| Compound | Case | Functional | Remark | Average Born effective charge of Be along the a axis [e] | ⟨Z*$_{bb}$⟩ of Be [e] | Born effective charge along c averaged over all Be ions [e] | Average Born effective charge of Mg along the a axis [e] | ⟨Z*$_{bb}$⟩ of Mg [e] | Born effective charge along c averaged over all Mg ions [e] |
|---|---|---|---|---|---|---|---|---|---|
| MgO in the rock-salt structure with Be occupying 4 of the 16 Mg sites in the cell | one quasirandom arrangement, vanishing stress tensor, sp. gr. P1, pseudocubic directions labeled so that a ≤ b ≤ c | PBEsol on r2SCAN+rVV10 geometries | not checked against measurements | 1.85 | 1.87 | 1.82 | 1.97 | 1.97 | 1.98 |